Calculated properties

According to LDA, monoclinic ordered Hf$_{0.25}$Zr$_{0.75}$O$_2$ [Pm, #6] (+1.2% (001) biaxial strain) (remark: doubtful) has an average electron effective mass of 1.67 m₀.
At the PBEsol level, rhombohedral NaLiNb$_2$O$_6$ [R3, #146] (under uniaxial strain of -2% in the [0001] direction) shows a strain-induced change in total energy of 2.721 meV/atom and a uniaxial normal stress (compression negative) of -3.573 GPa.
At the PET-MAD-S 1.6 (machine-learned potential) level, CdZn4S5 [R3m] (+1.5% uniaxial strain along [0001]) shows an atomic volume of 21 Å³ per atom.
According to GFN1-xTB (tight binding), trigonal ordered In$_{0.5}$Ga$_{0.5}$N [P3m1, #156] (remark: without LO-TO splitting) has a highest phonon wavenumber at q = 0 (without LO–TO splitting) of 466 cm⁻¹.